1. ordered Na0.2Li0.8I (Cmc21): r2SCAN, of the electrons alone, at long wavelengths refractive index anisotropy (Δn) 0.012, refractive index 1.719
2. AuLiS (Cmcm): r2SCAN, of the electrons alone, at long wavelengths refractive index anisotropy (Δn) 0.775
3. N2SrZr (R-3m): r2SCAN, of the electrons alone, at long wavelengths refractive index anisotropy (Δn) 0.205, refractive index 3.018
4. hexagonal elpasolite Cs2NaAlF6 (R-3m): r2SCAN, of the electrons alone, at long wavelengths refractive index anisotropy (Δn) 0.008, refractive index 1.480
5. Al2NaRbTe4 (I422): r2SCAN, of the electrons alone, at long wavelengths refractive index anisotropy (Δn) 0.274, refractive index 2.431
6. CuBO2 (Cc): HSE06, of the electrons alone, at long wavelengths refractive index anisotropy (Δn) 0.135, refractive index 1.735
7. B3Ba2ClS6 (R32): HSE06, of the electrons alone, at long wavelengths refractive index anisotropy (Δn) 0.335, refractive index 1.826
8. ClPbSTl (P-1): r2SCAN, of the electrons alone refractive index anisotropy (Δn) 0.242, refractive index 2.698
9. Cl4IrNbO2 (C2/m): r2SCAN, of the electrons alone refractive index anisotropy (Δn) 0.657, refractive index 2.300
10. HgNa2Se2 (Ibam): r2SCAN, of the electrons alone, at long wavelengths refractive index anisotropy (Δn) 0.331, refractive index 2.398
11. AgP2S6Sc (P-31c): r2SCAN, of the electrons alone, at long wavelengths refractive index anisotropy (Δn) 0.517, refractive index 2.479
12. As4CdSi2Zn (I-4): r2SCAN, of the electrons alone, at long wavelengths refractive index anisotropy (Δn) 0.014, refractive index 3.353
13. BaBr6LaTl (P-6): r2SCAN, of the electrons alone refractive index anisotropy (Δn) 0.028, refractive index 2.062
14. Ba4PdTe3 (Im-3m): r2SCAN, of the electrons alone, at long wavelengths refractive index anisotropy (Δn) 0.000, refractive index 3.356
15. F6TaTl (R-3): HSE06, of the electrons alone, at long wavelengths refractive index anisotropy (Δn) 0.012, refractive index 1.495
16. B2F7Rb (C2): r2SCAN, of the electrons alone, at long wavelengths refractive index anisotropy (Δn) 0.013, refractive index 1.346